Calculations on a surface Al atom (bonded to 3 O, and to P of the adsorbate; 0.2 Å above the adsorbate-free surface's top heavy atom) beside intact adsorbed PCl3 on bare α-Al2O3(0001) (coverage 0.73 per nm²) with HSE06 ΔSCF on r2SCAN+rVV10 geometries (remark: its lab check passed, but had no case like this; at best metastable, as a reacted form is lower) yield a XPS chemical shift of Al 2p3/2 from the substrate component of -0.18 eV.

With r²SCAN, we obtain for In on Ga's site at the P core of the Lomer edge dislocation in gallium monophosphide (GaP) (space group F-43m, no. 216) (Burgers vector 1/2⟨110⟩, line along ⟨110⟩, glide plane (001), core structure: 5/7 ring, one defect per 15.4 Å of line) (remark: the crystal between the cell's cores is strongly sheared) a dNN(In) at the dislocation core, q = 0 of 2.56 Å, a Löwdin charge on In at the dislocation core in charge state 0 of 0.33 e, a core-centre distance of the minimum-energy site, charge 0 of 3.4 Å and an excess Voronoi volume of its most stable site in the clean dislocation core, for charge state 0 of 18.0 %.

With rev-vdW-DF2, we obtain for the reaction Ir(EtCp)(cod)* → Ir(cod)* + (EtCp)* on Ir(211) precovered with 7.7 CO per nm² (1.82 nm² cell, cod: 1,5-cyclooctadiene) (remark: this method missed its lab check on clean surfaces' barriers; the clean surface was searched harder than the layer; DFT didn't follow the whole path; it binds differently on the clean surface) an ETS(covered) − ETS(clean), both relative to the gas phase of 2.95 eV.

Calculations on a loss peak (mostly the Si-H stretch of SiH bonded to two Si and Sn) in the infrared difference spectrum (after less before, reacting groups only, field normal to the surface, 20 cm-1 line width) of the step H* + H* → H2(g) (at neighbouring atoms of two dimers in one row (Si-H and Sn-H)) on hydrogen-terminated Si(001) 2×1 surface (2.4 nm² surface cell) with r2SCAN+rVV10 (remark: not checked against measurements; the product may have lower forms) yield an IR intensity loss per cell (equivalent single line of the same peak height) of 30 km/mol.

With RPBE, we obtain for Pt on Co's site at the basal ⟨a⟩ edge dislocation in cobalt metal (Co) (space group P6_3/mmc, no. 194) (dislocation with 1/3⟨11-20⟩ Burgers vector on the (0001) slip plane, line parallel to ⟨1-100⟩, supercell length 8.7 Å per defect along the line) a dNN(Pt) at the dislocation core of 2.53 Å, a Löwdin charge on Pt at the dislocation core of -0.02 e, a Hirshfeld magnetic moment of Pt at the dislocation core of 0.32 μB, a distance of the lowest-energy site from the dislocation core centre of 4.3 Å and a Voronoi excess volume of its most favourable core site before segregation of 6.7 %.

Calculations on an In atom (bonded to 5 O; 3.13 Å from the defect) at an O vacancy with two H 4.3 Å away (charge 0; as two H on metals; the missing O was bonded to 4 In; the metals nearest to the vacant site are In at 2.2 Å, In at 2.7 Å, In at 2.7 Å, In at 2.9 Å and Zn at 3.0 Å) in amorphous In-Zn oxide (In:Zn = 1:2) with r²SCAN (remark: such values missed their lab check, which had only other elements; a learned potential made the glass; includes a lasting rearrangement of the glass) yield a quadrupole coupling constant C_Q of ¹¹⁵In of -314 MHz and a quadrupole asymmetry parameter η of 0.45.

With GGA-PBEsol, we obtain for the band of the symmetric N-H stretch of NH2 bonded to Si (one mode per cell) at the reacting site before the step N-H* + N-HfCl3* → (N)2HfCl2* + HCl (earlier: HfCl4 binds at N-H and loses Cl as HCl) on β-Si3N4(0001) with surface densities of 6.0 nm⁻² for NH2 and 6.0 nm⁻² for NH (1.5 nm² surface cell) (remark: such values missed their lab check in r2SCAN+rVV10) a ν̃_harm of 3453 cm-1.

Calculations on an interstitial N2 molecule in amorphous InGaZnO4 (mean over sites beside voids) with HISS (remark: a learned potential made the glass; not checked against measurements; a lower hop is often missed; one hop doesn't show how mobile it is) yield a minimum activation energy for a single N2 diffusion jump in the 0 charge state of 1.76 eV.

With r2SCAN with HSE06 band edges, we obtain for Sr on Ta's site in ferroelectric LiTaO3 (space group R3c) (with the pure elements as reservoirs) (remark: not converged with the cell's size; not checked against measurements) a defect formation energy at mid-gap of 5.91 eV and a lowest-formation-energy charge state at midgap of -3 e.

With transition-state theory with Eckart tunneling on ωB97M-V//ωB97X-D3(BJ), we obtain for the gas-phase ligand metathesis Rh(hfac)(CO)2 + AlH(CH3)2 → RhH(CO)2 + Al(hfac)(CH3)2 (hfac: hexafluoroacetylacetonate) (remark: not checked against measurements; overstated, as the saddle lies below the reactants) a log10 of the reaction efficiency k/k_coll at 100 °C in the high-pressure limit of -2.2, a log10 of the reaction efficiency k/k_coll at 200 °C in the high-pressure limit of -3.0, a log10 of the reaction efficiency k/k_coll at 300 °C in the high-pressure limit of -3.5 and a log10 of the reaction efficiency k/k_coll at 400 °C in the high-pressure limit of -3.8.

Calculations on Zr–O bond cleavage in Zr(OH)3-OZr(OH)3 (a cluster model of ZrO2) by F⁻ in aqueous solution (no further explicit waters, etchant at 1 mol/L, a path on which the metal first binds the new group) with r2SCAN-D4/SMD//B3LYP-D4 (remark: this method missed its lab check; includes the metal's uptake of water; the metal may hold too few waters; with so few waters the separated reactants lie too high, so the etchant seems too reactive; forms with a further bridge, which can be much lower, were left out) yield a ΔG(separated reactants → reactant complex) at 25 °C of -58.2 kJ mol⁻¹, a G(TS1) − G(separated reactants) for Zr–F formation at 25 °C of -42.8 kJ mol⁻¹, a relative free energy of the pre-cleavage intermediate carrying a new non-aqua ligand on the metal (25 °C, sum of isolated reactants set to zero) of -107.2 kJ mol⁻¹, a Gibbs free energy of TS2 (Zr–O bond cleavage) relative to the separated reactants at 25 °C of -20.3 kJ mol⁻¹ and a relative Gibbs energy of the post-reaction complex (25 °C, separated reactants as zero) of -21.7 kJ mol⁻¹.

Calculations on the Mg-doped Σ9 (221)[1-10] symmetric tilt grain boundary in bcc Mo (substituted for Mo, areal solute concentration 3.36 atoms/nm²) with PBEsol + Landauer transport (remark: the same calculation in r2SCAN missed its lab check on pure metals' clean boundaries; may not be converged) yield a solute-induced increase in specific grain boundary resistance of 0.205 fΩ m², a specific resistance (resistance × area) of 1.05 fΩ m², an average probability of electron reflection of 56.5 % and a specific Landauer conductance (per unit area) of 0.5378 ×10¹⁵ S/m².

Calculations on one adsorbed Al atom at a B-type step (triangular microfacet) of Al(111) with an alternating Al–Mn step edge with GGA-PBEsol (remark: the same calculation in r2SCAN+rVV10 missed its lab check on metal adatoms; the added element's arrangement is assumed) yield an adatom adsorption energy at the lower step edge, referenced to the isolated atom (negative if bound) of -3.784 eV.

Calculations on a tin–carbon defect pair (Sn(Ga)–C(O)) in monoclinic gallium sesquioxide (charge -1, on the O site with 4 Ga at 1.87 to 2.07 Å and the Ga site with 6 O at 1.94 to 2.07 Å, atom: Sn with 1 C at 2.06 Å and 5 O at 2.06 to 2.21 Å, part of the defect) with r2SCAN ΔSCF (remark: such values missed their lab check, which had only other elements) yield a Sn 3d core-level shift with respect to Sn_Ga in the +1 charge state of -1.73 eV, an initial-state Sn 3d binding-energy shift with respect to the Sn_Ga defect with charge +1 of -1.50 eV and a final-state relaxation contribution to the Sn 3d BE shift (reference: Sn on the Ga sublattice at charge +1) of -0.23 eV.

With B3LYP-D4/C-PCM, we obtain for the first transition state in the aqueous oxidation of the Si-H bond of SiH(SiH3)2-H (a cluster model of silicon) by H2O2 (4 further explicit waters, etchant at 1 mol/L, multistep oxidation; at this point: Si-O forms and 2 H transfers) a silicon–hydrogen separation along the bond to the leaving group of 1.495 Å, an imaginary-mode frequency νi (magnitude) of 631 cm-1, an interatomic distance r(Si-O) for the developing bond of 2.071 Å and a bond angle between the attacking and departing groups of 78 deg.

Calculations on a vacancy–beryllium defect pair (V(As)–Be(Ga)) in CuAu-type In0.5Ga0.5As (In and Ga in alternate (001) planes (the real alloy is mostly random), charge 0, Cs symmetry, atom: the defect's Be, with 3 As as neighbours) with r²SCAN yield an on-site force constant along the stiffest axis (all other atoms fixed) of 8.85 eV/Å², an intermediate principal value of the onsite force-constant tensor Φii (all other atoms clamped) of 8.38 eV/Å² and a self-force constant along the softest principal axis with the rest of the lattice frozen of 2.73 eV/Å².

With PBEsol ΔSCF on r2SCAN+rVV10 geometries, we obtain for an O atom (in C4H10O3P; bonded to H and P) of reacted BuPO3H2 (split into C4H10O3P (on Ti) and H (on Ti)) on bare, unpassivated (100) TiN (surface concentration Γ = 0.56 nm⁻²) (remark: not checked against measurements; other products may be lower; the hole is probably overscreened in this small cell) a core-level O 1s binding-energy shift (relative to O bonded to H and P in gaseous BuPO3H2, after adding the adsorbate-free surface's work function) of -4.18 eV.

Calculations on an O atom (bonded to 3 In and 1 Ga; 3.85 Å from the defect) at an O vacancy holding two H (charge +2; as one H on metal and a hydroxyl; the missing O was bonded to 1 In and 2 Ga; nearest metals Ga at 1.8 Å, Ga at 2.0 Å, In at 2.6 Å, In at 3.3 Å and In at 3.3 Å) in a-In-Ga-O (cation ratio In:Ga = 2:1) with r²SCAN (remark: such values missed their lab check; a learned potential made the glass; includes a lasting rearrangement of the glass; the sign means little, as η is near 1) yield an electric quadrupole coupling constant C_Q of the O-17 nucleus of 2.62 MHz and a quadrupole asymmetry parameter η of 0.97.

Calculations on an O vacancy near the interface of amorphous ZrO2 on amorphous Al2O3 (0.1 Å into the amorphous Al2O3 from interface 1) with TASK (remark: one site in one model; a metastable level in HSE06; includes a wider rearrangement of the stack; a lower structure may be missing; the same calculation in HSE06 missed its lab check) yield a (+2/+1) charge transition level above the a-ZrO2 VBM of 4.40 eV.

With r2SCAN+rVV10 on rev-vdW-DF2 geometries, we obtain for an ordered monolayer of the carboxylic acid C7H6O2 (R-COOH → RCOO* + H*, R = phenyl, H* on a surface anion) on bare w-ZnO(10-10) (2.98 molecules per square nanometre, with 1 in the computational cell) (remark: this kind of calculation missed its lab check; such changes were mostly too negative) a coating-induced vacuum level shift without band bending of -0.84 eV.

With HISS, we obtain for near-interfacial V_Al defect with one H atom added, a-Al2O3 on a-InGaZnO4 (z = 1.8 Å into amorphous Al2O3, with z = 0 at interface 1) (remark: one site in one model; shallow levels aren't counted; the passivant doesn't stay bonded at the defect; its depth differs with its charge) a stable charge state at the a-InGaZnO4 VBM of 0.00 e and a q(EF = E_CBM), a-InGaZnO4 of -2 e.

Calculations on a bilayer of HfSSe (S-Hf-Se from the bottom) on GaSe with its upper layer shifted 5/6 of the cell's long diagonal from AbbA AbC stacking (sites lettered from the bottom, anions in capitals, strained to a common lattice, AbbA BcA is at 1/3) with r2SCAN+rVV10 (remark: not checked against measurements) yield a stacking energy ΔE referenced to AbbA BcA of 45.48 meV per unit cell, a vertical distance between the nearest atomic planes of adjacent layers of 3.523 Å and an electrostatic potential of the top vacuum region relative to the bottom one of -120.6 mV.

With RPBE at r2SCAN's lattice, we obtain for a vacancy of As next to interstitial H in zinc-blende AlAs (space group F-43m) (charge 0, C2v symmetry) (remark: the cell may be too small; may depend on the cell's size and k-points) an average distance between the defect H atom and 2 neighboring Al atoms of 1.821 Å.

Calculations on a tantalum–nitrogen defect pair (Ta(Hf)–N(O)) in ferroelectric orthorhombic hafnium(IV) oxide (charge +1, at a 3-fold site of O, C1 symmetry, atom: the defect's N, with 1 Ta, 2 Hf and 4 O as neighbours) with HSE06 at r2SCAN's lattice yield a highest local vibrational mode (LVM) frequency with only this atom allowed to move of 679 cm-1.